DFT results

Within ωB97M-V//ωB97X-D3(BJ), gaseous TaMeCl2 (name: dichloro(methyl)tantalum) (remark: a ground state's spin is unsure) is found to have a positive-ion energy change on relaxing from the neutral's geometry of -0.34 eV and an energy change of the anion on relaxation from the neutral geometry of -0.09 eV. gaseous Zr(OMe) (name: methoxozirconium) was studied in ωB97M-V//ωB97X-D3(BJ), where its positive-ion energy change on relaxing from the neutral's geometry equals -0.04 eV and its energy change of the anion on relaxation from the neutral geometry equals -0.10 eV. Within ωB97M-V//ωB97X-D3(BJ), gaseous LaH2(NH2) (name: amidodihydridolanthanum) is found to have an energy of the rearranged cation relative to the cation at the neutral geometry of -2.39 eV and an energy change of the anion on relaxation from the neutral geometry of -0.06 eV. gaseous NiCp (name: (cyclopentadienyl)nickel) was studied in ωB97M-V//ωB97X-D3(BJ), where its positive-ion energy change on relaxing from the neutral's geometry equals -0.03 eV. gaseous TaF5(OH2) (name: aquapentafluorotantalum) was studied in ωB97M-V//ωB97X-D3(BJ), where its energy of the rearranged cation relative to the cation at the neutral geometry equals -2.05 eV and its energy change of the anion on relaxation from the neutral geometry equals -0.62 eV. Within ωB97M-V//ωB97X-D3(BJ), gaseous In(NH2)2 (name: diamidoindium) is found to have a positive-ion energy change on relaxing from the neutral's geometry of -1.11 eV and an energy change of the anion on relaxation from the neutral geometry of -0.39 eV. Within ωB97M-V//ωB97X-D3(BJ), gaseous Mo(NtBu)Me (name: (tert-butylimido)(methyl)molybdenum) is found to have a positive-ion energy change on relaxing from the neutral's geometry of -0.86 eV and an energy change of the anion on relaxation from the neutral geometry of -0.05 eV. gaseous Co(NH2)(chd) (name: amido(1,3-cyclohexadiene)cobalt) was studied in ωB97M-V//ωB97X-D3(BJ) (remark: a ground state's spin is unsure; spin-contaminated), where its positive-ion energy change on relaxing from the neutral's geometry equals -0.65 eV and its energy change of the anion on relaxation from the neutral geometry equals -0.18 eV.